When the He–Bi pair (neutral atoms, isolated) (lowest electronic state found) is calculated with scalar-relativistic r2SCAN, the highest occupied orbital energy (1.4 Å apart) is -4.38 eV, the highest occupied orbital energy (1.5 Å apart) is -4.32 eV, the highest occupied orbital energy (1.6 Å apart) is -4.28 eV, the highest occupied orbital energy (1.8 Å apart) is -4.23 eV, the highest occupied orbital energy (2 Å apart) is -4.20 eV and the highest occupied orbital energy (2.2 Å apart) is -4.65 eV. When the F–Cu pair (neutral atoms, isolated) (lowest electronic state found) is calculated with scalar-relativistic r2SCAN, the highest occupied orbital energy (0.15 Å apart) is -6.73 eV, the highest occupied orbital energy (0.2 Å apart) is -6.13 eV, the highest occupied orbital energy (0.25 Å apart) is -5.51 eV, the highest occupied orbital energy (0.3 Å apart) is -5.13 eV, the highest occupied orbital energy (0.35 Å apart) is -7.70 eV and the highest occupied orbital energy (0.4 Å apart) is -7.77 eV. We ran scalar-relativistic r2SCAN on the V–Re pair (neutral atoms, isolated) (lowest electronic state found) and found that its highest occupied orbital energy (0.7 Å apart) is -3.17 eV, its highest occupied orbital energy (0.8 Å apart) is -3.67 eV, its highest occupied orbital energy (0.9 Å apart) is -3.75 eV, its highest occupied orbital energy (1 Å apart) is -3.71 eV, its highest occupied orbital energy (1.1 Å apart) is -3.68 eV and its highest occupied orbital energy (1.2 Å apart) is -3.71 eV. When the Be–I pair (neutral atoms, isolated) (lowest electronic state found) is calculated with scalar-relativistic r2SCAN, the highest occupied orbital energy (0.125 Å apart) is -2.27 eV, the highest occupied orbital energy (0.15 Å apart) is -2.25 eV, the highest occupied orbital energy (0.2 Å apart) is -2.25 eV, the highest occupied orbital energy (0.25 Å apart) is -1.02 eV, the highest occupied orbital energy (0.35 Å apart) is -2.32 eV and the highest occupied orbital energy (0.4 Å apart) is -2.44 eV. When an isolated pair of neutral Cs and Lu atoms (lowest electronic state found) is calculated with scalar-relativistic r2SCAN, the highest occupied orbital energy (2.6 Å apart) is -2.53 eV, the highest occupied orbital energy (2.8 Å apart) is -2.44 eV, the highest occupied orbital energy (3 Å apart) is -2.31 eV and the highest occupied orbital energy (3.25 Å apart) is -2.16 eV. When an isolated pair of neutral Ti and Cd atoms (lowest electronic state found) is calculated with scalar-relativistic r2SCAN (remark: the basis may hold a barely bound electron too tightly), the highest occupied orbital energy (0.25 Å apart) is -0.92 eV. We ran scalar-relativistic r2SCAN on the Al–Y pair (neutral atoms, isolated) (lowest electronic state found) and found that its highest occupied orbital energy (0.5 Å apart) is -2.82 eV, its highest occupied orbital energy (0.6 Å apart) is -4.55 eV, its highest occupied orbital energy (0.7 Å apart) is -4.13 eV, its highest occupied orbital energy (0.8 Å apart) is -3.49 eV, its highest occupied orbital energy (0.9 Å apart) is -4.04 eV and its highest occupied orbital energy (1 Å apart) is -3.95 eV. When an isolated pair of neutral Mn atoms (lowest electronic state found) is calculated with scalar-relativistic r2SCAN, the highest occupied orbital energy (0.5 Å apart) is -4.51 eV, the highest occupied orbital energy (0.6 Å apart) is -4.07 eV, the highest occupied orbital energy (0.7 Å apart) is -4.15 eV, the highest occupied orbital energy (0.8 Å apart) is -4.31 eV, the highest occupied orbital energy (0.9 Å apart) is -3.37 eV and the highest occupied orbital energy (1 Å apart) is -3.40 eV. When the Ga–Au pair (neutral atoms, isolated) (lowest electronic state found) is calculated with scalar-relativistic r2SCAN, the highest occupied orbital energy (1.4 Å apart) is -4.59 eV, the highest occupied orbital energy (1.5 Å apart) is -4.76 eV, the highest occupied orbital energy (1.6 Å apart) is -4.91 eV, the highest occupied orbital energy (1.8 Å apart) is -5.16 eV, the highest occupied orbital energy (2 Å apart) is -5.35 eV and the highest occupied orbital energy (2.2 Å apart) is -5.47 eV. When the Se–Tl pair (neutral atoms, isolated) (lowest electronic state found) is calculated with scalar-relativistic r2SCAN, the highest occupied orbital energy (0.8 Å apart) is -2.29 eV, the highest occupied orbital energy (0.9 Å apart) is -2.43 eV, the highest occupied orbital energy (1 Å apart) is -2.73 eV, the highest occupied orbital energy (1.1 Å apart) is -3.12 eV, the highest occupied orbital energy (1.2 Å apart) is -3.52 eV and the highest occupied orbital energy (1.3 Å apart) is -3.89 eV. We ran scalar-relativistic r2SCAN on the Ti–Ir pair (neutral atoms, isolated) (lowest electronic state found) and found that its highest occupied orbital energy (1.3 Å apart) is -3.19 eV, its highest occupied orbital energy (1.4 Å apart) is -3.31 eV, its highest occupied orbital energy (1.5 Å apart) is -3.42 eV, its highest occupied orbital energy (1.6 Å apart) is -3.49 eV and its highest occupied orbital energy (1.8 Å apart) is -3.57 eV. When an isolated pair of neutral As and Rb atoms (lowest electronic state found) is calculated with scalar-relativistic r2SCAN, the highest occupied orbital energy (0.7 Å apart) is -3.61 eV, the highest occupied orbital energy (0.8 Å apart) is -3.68 eV, the highest occupied orbital energy (0.9 Å apart) is -3.77 eV, the highest occupied orbital energy (1 Å apart) is -3.85 eV, the highest occupied orbital energy (1.1 Å apart) is -3.91 eV and the highest occupied orbital energy (1.2 Å apart) is -3.95 eV. We ran scalar-relativistic r2SCAN on the S–Ag pair (neutral atoms, isolated) (lowest electronic state found) and found that its highest occupied orbital energy (0.25 Å apart) is -7.77 eV, its highest occupied orbital energy (0.3 Å apart) is -6.66 eV, its highest occupied orbital energy (0.35 Å apart) is -6.74 eV, its highest occupied orbital energy (0.4 Å apart) is -3.57 eV, its highest occupied orbital energy (0.45 Å apart) is -3.44 eV and its highest occupied orbital energy (0.5 Å apart) is -2.92 eV. When an isolated pair of neutral O and As atoms (lowest electronic state found) is calculated with scalar-relativistic r2SCAN, the highest occupied orbital energy (0.15 Å apart) is -3.13 eV, the highest occupied orbital energy (0.2 Å apart) is -3.05 eV, the highest occupied orbital energy (0.25 Å apart) is -2.31 eV, the highest occupied orbital energy (0.3 Å apart) is -2.17 eV, the highest occupied orbital energy (0.35 Å apart) is -2.49 eV and the highest occupied orbital energy (0.4 Å apart) is -3.09 eV. When the S–Br pair (neutral atoms, isolated) (lowest electronic state found) is calculated with scalar-relativistic r2SCAN, the highest occupied orbital energy (0.2 Å apart) is -4.24 eV, the highest occupied orbital energy (0.25 Å apart) is -5.02 eV, the highest occupied orbital energy (0.3 Å apart) is -4.93 eV, the highest occupied orbital energy (0.35 Å apart) is -4.22 eV, the highest occupied orbital energy (0.4 Å apart) is -3.33 eV and the highest occupied orbital energy (0.45 Å apart) is -2.60 eV. We ran scalar-relativistic r2SCAN on the Cr–Mn pair (neutral atoms, isolated) (lowest electronic state found) and found that its highest occupied orbital energy (1.8 Å apart) is -3.52 eV, its highest occupied orbital energy (2 Å apart) is -3.52 eV and its highest occupied orbital energy (2.2 Å apart) is -3.56 eV. We ran scalar-relativistic r2SCAN on the Cu–Cs pair (neutral atoms, isolated) (lowest electronic state found) and found that its highest occupied orbital energy (1.4 Å apart) is -3.10 eV, its highest occupied orbital energy (1.5 Å apart) is -3.08 eV, its highest occupied orbital energy (1.6 Å apart) is -3.08 eV, its highest occupied orbital energy (1.8 Å apart) is -3.13 eV, its highest occupied orbital energy (2 Å apart) is -3.22 eV and its highest occupied orbital energy (2.2 Å apart) is -3.32 eV. When the Ca–Br pair (neutral atoms, isolated) (lowest electronic state found) is calculated with scalar-relativistic r2SCAN, the highest occupied orbital energy (1.2 Å apart) is -2.89 eV, the highest occupied orbital energy (1.3 Å apart) is -3.34 eV, the highest occupied orbital energy (1.4 Å apart) is -3.25 eV, the highest occupied orbital energy (1.5 Å apart) is -3.22 eV, the highest occupied orbital energy (1.6 Å apart) is -3.12 eV and the highest occupied orbital energy (1.8 Å apart) is -3.18 eV. When the Co–In pair (neutral atoms, isolated) (lowest electronic state found) is calculated with scalar-relativistic r2SCAN, the highest occupied orbital energy (0.3 Å apart) is -6.36 eV, the highest occupied orbital energy (0.35 Å apart) is -3.20 eV, the highest occupied orbital energy (0.4 Å apart) is -6.15 eV, the highest occupied orbital energy (0.45 Å apart) is -6.06 eV, the highest occupied orbital energy (0.5 Å apart) is -5.21 eV and the highest occupied orbital energy (0.6 Å apart) is -4.89 eV. We ran scalar-relativistic r2SCAN on the O–Pb pair (neutral atoms, isolated) (lowest electronic state found) and found that its highest occupied orbital energy (0.5 Å apart) is -3.46 eV, its highest occupied orbital energy (0.6 Å apart) is -3.49 eV, its highest occupied orbital energy (0.7 Å apart) is -2.49 eV, its highest occupied orbital energy (0.8 Å apart) is -2.81 eV, its highest occupied orbital energy (0.9 Å apart) is -2.97 eV and its highest occupied orbital energy (1 Å apart) is -3.09 eV. When the Xe–Au pair (neutral atoms, isolated) (lowest electronic state found) is calculated with scalar-relativistic r2SCAN, the highest occupied orbital energy (0.4 Å apart) is -3.79 eV, the highest occupied orbital energy (0.45 Å apart) is -3.93 eV, the highest occupied orbital energy (0.5 Å apart) is -3.58 eV, the highest occupied orbital energy (0.6 Å apart) is -4.14 eV, the highest occupied orbital energy (0.7 Å apart) is -2.87 eV and the highest occupied orbital energy (0.8 Å apart) is -2.16 eV. We ran scalar-relativistic r2SCAN on the Xe–Pt pair (neutral atoms, isolated) (lowest electronic state found) and found that its highest occupied orbital energy (0.4 Å apart) is -4.25 eV, its highest occupied orbital energy (0.45 Å apart) is -3.42 eV, its highest occupied orbital energy (0.5 Å apart) is -3.13 eV, its highest occupied orbital energy (0.6 Å apart) is -3.16 eV, its highest occupied orbital energy (0.7 Å apart) is -3.38 eV and its highest occupied orbital energy (0.8 Å apart) is -2.10 eV. We ran scalar-relativistic r2SCAN on the S–Hf pair (neutral atoms, isolated) (lowest electronic state found) and found that its highest occupied orbital energy (0.25 Å apart) is -4.83 eV, its highest occupied orbital energy (0.3 Å apart) is -5.28 eV, its highest occupied orbital energy (0.35 Å apart) is -5.40 eV, its highest occupied orbital energy (0.4 Å apart) is -4.43 eV, its highest occupied orbital energy (0.45 Å apart) is -3.96 eV and its highest occupied orbital energy (0.5 Å apart) is -4.15 eV. When an isolated pair of neutral Nb and Cd atoms (lowest electronic state found) is calculated with scalar-relativistic r2SCAN, the highest occupied orbital energy (0.3 Å apart) is -3.93 eV, the highest occupied orbital energy (0.35 Å apart) is -3.60 eV, the highest occupied orbital energy (0.4 Å apart) is -4.11 eV, the highest occupied orbital energy (0.45 Å apart) is -3.31 eV, the highest occupied orbital energy (0.5 Å apart) is -4.54 eV and the highest occupied orbital energy (0.6 Å apart) is -3.80 eV. When the Mg–Nb pair (neutral atoms, isolated) (lowest electronic state found) is calculated with scalar-relativistic r2SCAN, the highest occupied orbital energy (1.8 Å apart) is -3.66 eV, the highest occupied orbital energy (2 Å apart) is -3.37 eV, the highest occupied orbital energy (2.2 Å apart) is -3.20 eV, the highest occupied orbital energy (2.4 Å apart) is -3.11 eV and the highest occupied orbital energy (2.6 Å apart) is -3.09 eV. When the Ba–Lu pair (neutral atoms, isolated) (lowest electronic state found) is calculated with scalar-relativistic r2SCAN, the highest occupied orbital energy (1.5 Å apart) is -3.15 eV, the highest occupied orbital energy (1.6 Å apart) is -3.15 eV, the highest occupied orbital energy (1.8 Å apart) is -2.70 eV, the highest occupied orbital energy (2 Å apart) is -2.39 eV, the highest occupied orbital energy (2.2 Å apart) is -2.48 eV and the highest occupied orbital energy (2.4 Å apart) is -2.53 eV. When the Ge–Cd pair (neutral atoms, isolated) (lowest electronic state found) is calculated with scalar-relativistic r2SCAN, the highest occupied orbital energy (0.3 Å apart) is -4.62 eV, the highest occupied orbital energy (0.4 Å apart) is -4.06 eV, the highest occupied orbital energy (0.45 Å apart) is -6.62 eV, the highest occupied orbital energy (0.5 Å apart) is -6.79 eV, the highest occupied orbital energy (0.6 Å apart) is -6.11 eV and the highest occupied orbital energy (0.7 Å apart) is -6.51 eV. When the I–Pt pair (neutral atoms, isolated) (lowest electronic state found) is calculated with scalar-relativistic r2SCAN, the highest occupied orbital energy (0.4 Å apart) is -3.85 eV, the highest occupied orbital energy (0.45 Å apart) is -2.82 eV, the highest occupied orbital energy (0.5 Å apart) is -2.59 eV, the highest occupied orbital energy (0.6 Å apart) is -3.26 eV, the highest occupied orbital energy (0.7 Å apart) is -3.09 eV and the highest occupied orbital energy (0.8 Å apart) is -1.25 eV. When the B–Lu pair (neutral atoms, isolated) (lowest electronic state found) is calculated with scalar-relativistic r2SCAN, the highest occupied orbital energy (0.15 Å apart) is -4.34 eV, the highest occupied orbital energy (0.2 Å apart) is -4.32 eV, the highest occupied orbital energy (0.25 Å apart) is -4.50 eV, the highest occupied orbital energy (0.3 Å apart) is -4.08 eV, the highest occupied orbital energy (0.35 Å apart) is -5.15 eV and the highest occupied orbital energy (0.4 Å apart) is -5.33 eV. When the Br–Re pair (neutral atoms, isolated) (lowest electronic state found) is calculated with scalar-relativistic r2SCAN, the highest occupied orbital energy (1.4 Å apart) is -3.82 eV, the highest occupied orbital energy (1.5 Å apart) is -4.07 eV, the highest occupied orbital energy (1.6 Å apart) is -4.64 eV, the highest occupied orbital energy (1.8 Å apart) is -4.79 eV, the highest occupied orbital energy (2 Å apart) is -4.68 eV and the highest occupied orbital energy (2.2 Å apart) is -4.71 eV. When the Sn–Sb pair (neutral atoms, isolated) (lowest electronic state found) is calculated with scalar-relativistic r2SCAN, the highest occupied orbital energy (1.4 Å apart) is -4.17 eV, the highest occupied orbital energy (1.5 Å apart) is -4.53 eV, the highest occupied orbital energy (1.6 Å apart) is -4.86 eV, the highest occupied orbital energy (1.8 Å apart) is -5.44 eV, the highest occupied orbital energy (2 Å apart) is -5.89 eV and the highest occupied orbital energy (2.2 Å apart) is -5.76 eV. When the Mo–Hf pair (neutral atoms, isolated) (lowest electronic state found) is calculated with scalar-relativistic r2SCAN, the highest occupied orbital energy (0.35 Å apart) is -4.18 eV, the highest occupied orbital energy (0.4 Å apart) is -2.25 eV, the highest occupied orbital energy (0.45 Å apart) is -3.40 eV, the highest occupied orbital energy (0.5 Å apart) is -4.22 eV, the highest occupied orbital energy (0.6 Å apart) is -4.37 eV and the highest occupied orbital energy (0.7 Å apart) is -4.67 eV.